{"formula": "TaNbN", "sg": "Cm", "case": "C substituting for N (site 2 of 2), 11.1% C", "xc": "PBEsol", "remark": "doubtful: the average over energy may be far from the value at the Fermi level itself, and can even change the other way", "electronic density of states near the Fermi level (within about 0.4 eV) [states/eV per atom]": 0.367}
{"formula": "tetragonal BaCaHf2O6", "sg": "I-42m", "xc": "PBE", "ΔH_f [eV per atom]": -3.3}
{"formula": "orthorhombic Ag2CsKO2", "sg": "Immm", "xc": "PBEsol", "ΔH_f [eV per atom]": -0.8}
{"formula": "4H-tin disulfide", "sg": "P63mc", "xc": "PBE+D3(BJ)", "volume [Å³/atom]": 23}
{"formula": "trigonal C6Cr2Ta3V", "sg": "P3", "xc": "LDA", "ΔH_f [eV per atom]": 0.1}
{"formula": "B2 TiRu", "sg": "Pm-3m", "case": "(110) surface, 6.5 Å film", "xc": "PBE", "surface formation energy [J m⁻²]": 2.6}
{"formula": "tetragonal IrLaSi3", "sg": "I4mm", "case": "neutral La vacancy, supercell of 25 atoms", "xc": "PBEsol", "electronic density of states near the Fermi level (within about 0.4 eV) [states/eV per atom]": 0.335}
{"formula": "orthorhombic C5GeSi6", "sg": "Pmm2", "case": "Ga incorporated on the Si sublattice (site 2 of 4), 16.7% Ga substitution", "xc": "rSCAN", "electronic density of states near the Fermi level (within about 0.4 eV) [states/eV per atom]": 0.200}
{"formula": "Sn2S3Te", "sg": "P3m1", "case": "As substituting for S (site 2 of 3), 1 in 12", "xc": "optB88-vdW", "electronic density of states near the Fermi level (within about 0.4 eV) [states/eV per atom]": 0.344}
{"formula": "L10 GaTi(110) surface", "case": "slab thickness = 21.6 Å", "xc": "PBE", "electronic density of states near the Fermi level (within about 0.2 eV) [states/eV per atom]": 0.808}
{"formula": "rhombohedral I6SbY", "sg": "R3", "case": "freestanding sheet, 2L", "xc": "HSE06@PBE", "E_vac − E_VBM [eV]": 6.6}
{"formula": "technetium (Tc)", "case": "(0001) thin film, roughly 9 Å in thickness, outermost Tc sites occupied by Fe", "xc": "LDA", "electron work function [eV]": 4.8}